Computed values

an isolated pair of neutral Mn and Sb atoms (lowest electronic state found, positive if the Sb end is positive) was studied in scalar-relativistic r2SCAN, where its dipole moment with the atoms 1.3 Å apart equals 0.13 D, its dipole moment with the atoms 1.4 Å apart equals -0.36 D, its dipole moment with the atoms 1.5 Å apart equals -0.80 D, its dipole moment with the atoms 1.6 Å apart equals -1.19 D, its dipole moment with the atoms 1.8 Å apart equals -2.34 D and its dipole moment with the atoms 2 Å apart equals -2.88 D.

a free pair of neutral nitrogen and nickel atoms (lowest state found, a positive value means Ni is the positive end of the dipole) was studied in scalar-relativistic r2SCAN, where its dipole moment with the atoms 0.9 Å apart equals -0.63 D, its dipole moment with the atoms 1 Å apart equals 0.00 D, its dipole moment with the atoms 1.1 Å apart equals 0.75 D, its dipole moment with the atoms 1.2 Å apart equals 1.48 D, its dipole moment with the atoms 1.3 Å apart equals 2.14 D and its dipole moment with the atoms 1.4 Å apart equals 2.69 D.